Calculated properties

[MGGAC] NbRu2Al [Fm-3m]: mean density of states in a window of roughly ±0.4 eV centred on E_F = 0.069 states/eV per atom
[MS-B86bl] trigonal Al9Y3N2 [P-3m1, No. 164], same cell size and shape as Al9In3N2: mean density of states in a window of roughly ±0.4 eV centred on E_F = 0.426 states/eV per atom
[LDA] tetragonal HgSnBi2 [P4/mmm, No. 123]: mean density of states in a window of roughly ±0.4 eV centred on E_F = 0.496 states/eV per atom
[r2SCAN] Cu3AgPb2S4Se2 [P1], on the lattice of Cu3AgSn2S4Se2: mean density of states in a window of roughly ±0.4 eV centred on E_F = 0.543 states/eV per atom
[r2SCAN-L] BaPt4O8 [R-3m] (remark: doubtful: a missing or small moment may come from starting with too little spin, or none): mean density of states in a window of roughly ±0.4 eV centred on E_F = 0.652 states/eV per atom
[r2SCAN] monoclinic Cu2Sn2Te3 [P2_1/c, No. 14], pressurized to 4 GPa: mean density of states in a window of roughly ±0.4 eV centred on E_F = 0.242 states/eV per atom
[PBEsol] tetragonal La2MnPt3As4 [P-4m2, No. 115], (100)-layered antiferromagnetic order: mean density of states in a window of roughly ±0.4 eV centred on E_F = 0.466 states/eV per atom, maximum local spin moment = 3.313 μB, total energy relative to the ferromagnetically initialized calculation = -23.47 meV per Mn atom
[MS-PBEl] tetragonal La3Cr2N6 [I4/mmm, No. 139], (100)-layered antiferromagnetic order: mean density of states in a window of roughly ±0.4 eV centred on E_F = 0.458 states/eV per atom
[r2SCAN] monoclinic Ni2AgS4 [P2/m, No. 10], -0.8% (001) biaxial strain: mean density of states in a window of roughly ±0.4 eV centred on E_F = 0.354 states/eV per atom, energy relative to the unstrained structure = 1.077 meV atom⁻¹, average in-plane stress (tensile positive) = -1.048 GPa
[LDA] orthorhombic TaNbO4 [Pmn2_1, No. 31], pressurized to 5 GPa: mean density of states in a window of roughly ±0.4 eV centred on E_F = 0.422 states/eV per atom
[SOGGA] trigonal Hf2V2SSe7 [P3m1, No. 156]: mean density of states in a window of roughly ±0.4 eV centred on E_F = 0.435 states/eV per atom, spin polarisation near the Fermi level = -15.34 %, maximum local spin moment = 0.971 μB
[rev-vdW-DF2] Cd2GeSe4 [Aem2]: mean density of states in a window of roughly ±0.4 eV centred on E_F = 0.103 states/eV per atom
[r2SCAN+SOC] naldrettite (Pd2Sb): mean density of states in a window of roughly ±0.4 eV centred on E_F = 0.288 states/eV per atom
[r2SCAN] monoclinic Nb4Te5S3 [Cm, No. 8]: mean density of states in a window of roughly ±0.4 eV centred on E_F = 0.652 states/eV per atom
[r2SCAN] orthorhombic ScMnSe3 [Pnma, No. 62]: mean density of states in a window of roughly ±0.4 eV centred on E_F = 0.267 states/eV per atom, spin polarisation near the Fermi level = 88.51 %, maximum local spin moment = 3.924 μB
[r2SCAN+D3(BJ)] In6S2Se2Te5 [C2/m]: mean density of states in a window of roughly ±0.4 eV centred on E_F = 0.209 states/eV per atom
[HSE06] triclinic Ag3AuSb4Te4 [P-1, No. 2], P-1 configuration, 33% heteroatomic pairs: mean density of states in a window of roughly ±0.4 eV centred on E_F = 0.234 states/eV per atom
[r2SCAN+D3(BJ)] trigonal Nb2SSeTe2 [P3m1, No. 156], P3m1 configuration, 27% heteroatomic pairs: mean density of states in a window of roughly ±0.4 eV centred on E_F = 0.765 states/eV per atom, relative energy vs. the P3m1 ordering with 8% heteroatomic pairs = 11.68 meV atom⁻¹
[r2SCAN] monoclinic Fe2Co7Pt3 [Cm, No. 8], -2% (001) biaxial strain: mean density of states in a window of roughly ±0.4 eV centred on E_F = 0.805 states/eV per atom, spin polarisation near the Fermi level = -65.69 %, maximum local spin moment = 2.980 μB
[PBEsol] VAl2Fe [I4/mmm]: mean density of states in a window of roughly ±0.4 eV centred on E_F = 0.852 states/eV per atom, spin polarisation near the Fermi level = 6.47 %, maximum local spin moment = 1.863 μB
[MS-B86bl] monoclinic Ga5AlN2As4 [Cm, No. 8], +3% uniaxial deformation along [001]: mean density of states in a window of roughly ±0.4 eV centred on E_F = 0.032 states/eV per atom
[HSE06] cubic PuB12 [Fm-3m, No. 225], +1% uniaxial deformation along [001]: mean density of states in a window of roughly ±0.4 eV centred on E_F = 0.103 states/eV per atom, spin polarisation near the Fermi level = 14.58 %, maximum local spin moment = 4.302 μB
[HSE06] tetragonal Cr8N [P4_2/mnm, No. 136]: mean density of states in a window of roughly ±0.4 eV centred on E_F = 0.541 states/eV per atom
[PBEsol] rhombohedral Fe6C3N2 [R-3m, No. 166], pressurized to 6 GPa: mean density of states in a window of roughly ±0.4 eV centred on E_F = 0.758 states/eV per atom